Calculated properties

Formula, Case, Method, Remark, Result
solid Ga(C5H15N2Si)3 (C5H15N2Si has SMILES CN(C)[N-][Si](C)(C)C), "molecular crystal, space group P-1, 4 formula units per primitive cell, hypothetical packing copied from the In analogue", r2SCAN+rVV10//rev-vdW-DF2, the same calculation in rev-vdW-DF2 missed its lab check on differences between like compounds, static sublimation energy without vibrational contributions 132.4 kJ mol⁻¹; sublimation enthalpy at 298 K from the static energy with a −2RT correction 127.4 kJ mol⁻¹
solid Hf(C6H6NO)2(OtBu)2 (C6H6NO has SMILES [O-]Cc1ccccn1), "molecular crystal, space group P21/c, 8 formula units per primitive cell, hypothetical packing copied from the Ti analogue", PBE0-D4//rev-vdW-DF2, the same calculation in rev-vdW-DF2 missed its lab check on differences between like compounds, static sublimation energy without vibrational contributions 141.5 kJ mol⁻¹; sublimation enthalpy at 298 K from the static energy with a −2RT correction 136.5 kJ mol⁻¹; D4 vdW part of the vibrationless sublimation energy 136.8 kJ mol⁻¹
solid La(C11H20NO2)3 (C11H20NO2 has SMILES COCCN=C(C)C=C([O-])C(C)(C)C), "molecular crystal, space group P21/c, 4 formula units per primitive cell, hypothetical packing copied from the Gd analogue", r2SCAN-D4//rev-vdW-DF2, the same calculation in rev-vdW-DF2 missed its lab check on differences between like compounds, static sublimation energy without vibrational contributions 145.6 kJ mol⁻¹; sublimation enthalpy at 298 K from the static energy with a −2RT correction 140.6 kJ mol⁻¹; D4 vdW part of the vibrationless sublimation energy 110.9 kJ mol⁻¹
solid Dy(C10H10F7O2)3(phen) (C10H10F7O2 has SMILES CC(C)(C)C(=O)C=C([O-])C(F)(F)C(F)(F)C(F)(F)F), "molecular crystal, space group P21/c, 4 formula units per primitive cell", r2SCAN+rVV10//rev-vdW-DF2, the same calculation in rev-vdW-DF2 missed its lab check on differences between like compounds, static sublimation energy without vibrational contributions 220.8 kJ mol⁻¹; sublimation enthalpy at 298 K from the static energy with a −2RT correction 215.9 kJ mol⁻¹